Simulation summary

At the DFT-r2SCAN level, ordered Al-for-Mo substitution (1 per 16 Mo sites) in Mo in Im-3m, No. 229 (uncharged Mo15Al ordered cell, symmetry Pm-3m) shows a mean lattice parameter ⟨a⟩ (host-cell basis) of 3.146 angstrom.